We ran PBEsol on a chlorine-for-sulfur substitution in Cs2CdS2 (Ibam) (1 in every 12 substituted) and found that its net spin moment of the cell is 1 μB and its largest spin moment on one atom is 0.173 μB.
When the (110) surface of inverse Heusler Mn2CoGe (F-43m) (8.0 Å film) is calculated with PBEsol (remark: doubtful), the mean distance to the nearest neighbour is 2.391 Å, the distance between the film's outermost nuclei is 6.364 Å and the shortest distance between two atoms is 2.348 Å.
We ran TASK on the (100) facet of AlB2N2P (I-4m2) (thickness t = 8.9 Å) and found that its electron affinity is 3.1 eV.
We ran r²SCAN on the (010) facet of ScZr4In (Cmmm) (thickness t = 7.1 Å) and found that its surface energy is 2.0 J/m².